{"compound": "baddeleyite-type hafnium oxide", "system": "F-for-O substitution, three-coordinate oxygen site, charge state -1, defect density 1 × 10^20 cm^-3, without electron-phonon scattering", "method": "r2SCAN + T-matrix and Boltzmann transport", "remark": "this method missed its lab check on dopants that give free carriers; the defect's scattering is probably a little low; the change in the bonds probably reaches beyond the atoms calculated; the host's anharmonic force constants fit less well than usual; sensitive to a small gap between the defect's levels", "mode-averaged phonon-defect scattering rate at 1.5 THz with only the interatomic force constants (IFCs) perturbed [ns⁻¹]": 2.4, "mode-averaged phonon-defect scattering rate at 2 THz with only the interatomic force constants (IFCs) perturbed [ns⁻¹]": 9.4, "mode-averaged phonon-defect scattering rate at 3 THz with only the interatomic force constants (IFCs) perturbed [ns⁻¹]": 66, "mode-averaged phonon-defect scattering rate at 4 THz with only the interatomic force constants (IFCs) perturbed [ns⁻¹]": 76, "mode-averaged phonon-defect scattering rate at 6 THz with only the interatomic force constants (IFCs) perturbed [ns⁻¹]": 75, "mode-averaged phonon-defect scattering rate at 8 THz with only the interatomic force constants (IFCs) perturbed [ns⁻¹]": 81}
{"compound": "Sn solute atom at the [1-10]-axis Σ3 symmetric tilt CSL boundary on the (111) plane of bcc Mo", "system": "0.69 nm² per solute atom", "method": "PBEsol", "remark": "only its sign in r2SCAN was checked against measurements", "solute-induced change in the work of separation per solute atom in the Rice-Wang model, solute staying where cleavage leaves it (negative = embrittling) [eV]": -1.42}
{"compound": "NH2/NH-terminated amorphous Si3N4 (4.3 NH2/nm², 4.3 NH/nm²)", "system": "GeH4 adsorbed, surface cell area 1.16 nm²", "method": "transition-state theory on optB88-vdW//r2SCAN+rVV10", "remark": "not checked against measurements; one patch of a glass that a learned potential made; the slab has a lower form", "activation energy for molecular desorption from the Arrhenius equation at 250 °C [eV]": 0.29, "log10 of the molecular desorption rate constant in s⁻¹ at 150 °C": 11.1, "log10 of the molecular desorption rate constant in s⁻¹ at 250 °C": 11.8, "log10 of the molecular desorption rate constant in s⁻¹ at 350 °C": 12.2, "log10 of the molecular desorption rate constant in s⁻¹ at 450 °C": 12.5}
{"compound": "iridium", "space_group": "Fm-3m, #225", "system": "indium on an iridium site at a coherent twin boundary (CTB) on (111)", "method": "r2SCAN", "Bader charge of In at the site nearest the fault plane [e]": 1.02, "shortest interatomic distance from In at the site adjacent to the fault plane (closest site) [Å]": 2.764, "net atomic charge of In from Bader analysis, far from the fault [e]": 1.03, "In nearest-neighbour distance far from the fault plane [Å]": 2.758, "relaxation volume at a bulk-like site far from the fault plane [Å^3]": 4.6}